Computed values

Calculations on Au_i^{×} in Au4MgSi3Sr2 (space group #115) (40-atom cell, μ_i = μ_i(pure element)) with MS-B86bl (remark: doubtful: it includes the strain energy of another functional's geometry) yield a formation energy of 1.71 eV.
Calculations on V_C^{×} (site 2 of 4) in C8Hf7Ti (space group #123) (32-atom cell, μ_i = μ_i(pure element)) with DFT-r2SCAN yield a formation energy of 1.83 eV.
With DFT-r2SCAN, we obtain for V_Mn^{×} (site 2 of 2) in Co5Fe9Mn2 (space group #123) (32-atom cell, μ_i = μ_i(pure element)) a formation energy of 1.74 eV.
Calculations on V_As^{×} (site 1 of 2) in Al5As4Sb (space group #44) (30-atom cell, μ_i = μ_i(pure element)) with DFT (LDA) (remark: doubtful: it includes the strain energy of another functional's geometry) yield a formation energy of 3.96 eV.
Calculations on V_At^{×} in At2H4MgO2 (space group #12) (36-atom cell, μ_i = μ_i(pure element)) with r2SCAN+rVV10 (remark: doubtful: it includes the strain energy of another functional's geometry) yield a formation energy of 3.68 eV.
With r2SCAN+D3(BJ)-ATM, we obtain for V_Te^{×} in a sheet of zirconium monotelluride (ZrTe) (in the zirconium-rich limit, using a cell of 36 atoms) (remark: doubtful: it includes the strain energy of another functional's geometry) a formation energy of 1.13 eV.
With DFT-HSE06, we obtain for V_O^{×} (3-fold site) in Ge2InNaO6 pyroxene (40-atom cell, μ_i = μ_i(pure element)) a formation energy of 3.41 eV.
Calculations on B_i^{×} in AuIn7Sr2 (space group #99) (30-atom cell, μ_i = μ_i(pure element)) with BEEF-vdW (remark: doubtful: it includes the strain energy of another functional's geometry) yield a formation energy of 2.81 eV.
With SCAN+rVV10, we obtain for V_As^{×} (site 2 of 4) in As4MoP4Ta3 (space group #8) (36-atom cell, μ_i = μ_i(pure element)) (remark: doubtful: it includes the strain energy of another functional's geometry) a formation energy of 1.66 eV.
With DFT-PBEsol, we obtain for Rh_Ga^{×} in GaLi2Rh (space group #216) (32-atom cell, μ_i = μ_i(pure element)) (remark: doubtful) a formation energy of 1.77 eV.
With rVV10, we obtain for Sn_Te^{×} (next to 3 Sn) in MoSnTe4 (space group #187) (24-atom cell, μ_i = μ_i(pure element)) (remark: doubtful) a formation energy of -0.36 eV.
Calculations on V_Ta^{×} (site 3 of 3) in CN3Nb2Ta6 (space group #10) (24-atom cell, μ_i = μ_i(pure element)) with MS1 (remark: doubtful: it includes the strain energy of another functional's geometry) yield a formation energy of 2.56 eV.